Calculated properties

At the DFT-r2SCAN level, BeHg4STe4 in Imm2 shows an energy of formation of -0.22 eV per atom.